Calculated properties

* yttrium boride (Y6B) (#166): r²SCAN D_calc 4.52 g/cc, energy relative to the most stable decomposition products 45 meV/atom, cohesive energy per atom 4.51 eV/atom, density of states at the Fermi energy 0.70 per eV per atom
* Nb3Si (Pnma), no spin: r²SCAN D_calc 7.48 g/cc, cohesive energy per atom 6.49 eV/atom, density of states at the Fermi energy 0.552 per eV per atom [lab value: Nb3Si (Ti3P type, P42/n): density 7.52 g/cm³ (from lattice parameters)]
* molybdenum rhenium aluminum silicide (MoReAlSi3) (#136): r²SCAN D_calc 8.11 g/cc, energy relative to the most stable decomposition products 48 meV/atom, cohesive energy per atom 5.58 eV/atom, density of states at the Fermi energy 0.10 per eV per atom
* ZrRuP2 (Pnma): r2SCAN+rVV10 D_calc 6.66 g/cc, energy relative to the most stable decomposition products 304 meV/atom, cohesive energy per atom 5.76 eV/atom, density of states at the Fermi energy 0.34 per eV per atom
* Sr-Cu-In compound SrCuIn5 (#129): r²SCAN D_calc 6.57 g/cc, energy relative to the most stable decomposition products 80 meV/atom, cohesive energy per atom 2.76 eV/atom, density of states at the Fermi energy 0.40 per eV per atom
* barium iodide (BaI2) (#164): r²SCAN D_calc 3.95 g/cc, cohesive energy per atom 3.55 eV/atom [lab value: BaI2 (C23, Pnma): density 5.15 g/cm³; BaI2 (Pnma): cohesive energy 3.55 eV per atom (heats of formation)]
* Ca3Mn2O14Si4 (#15): r2SCAN+U D_calc 3.46 g/cc, energy relative to the most stable decomposition products 7 meV/atom
* O2SiZn (#1): r²SCAN D_calc 3.68 g/cc, energy relative to the most stable decomposition products 30 meV/atom, cohesive energy per atom 5.19 eV/atom, density of states at the Fermi energy 0.06 per eV per atom
* zirconium vanadium oxide (ZrV2O5) (#14): r2SCAN+U D_calc 5.25 g/cc, energy relative to the most stable decomposition products 27 meV/atom
* Bi2CuInO6 (P1): r2SCAN+rVV10 D_calc 8.77 g/cc, energy relative to the most stable decomposition products 92 meV/atom, cohesive energy per atom 4.15 eV/atom
* Cu2CdSiTeSe3 (Cm): r²SCAN D_calc 5.53 g/cc, energy relative to the most stable decomposition products 21 meV/atom, cohesive energy per atom 3.32 eV/atom
* Be3WN4 (Pmn21): r²SCAN D_calc 6.23 g/cc, energy relative to the most stable decomposition products -10 meV/atom, cohesive energy per atom 5.79 eV/atom